optB88-vdW//r2SCAN+rVV10 run on bare W(110), inhibitor layer of isopropanol (bound by iPrOH → C3H7O* + ½ H2), 1.48 nm² cell (remark: r2SCAN+rVV10 missed its lab check on layers' densities and losses) finished: saturation density of molecules, until sites are exhausted or further molecules bind over 1.3 eV more weakly than the first = 4.7 molecules per nm²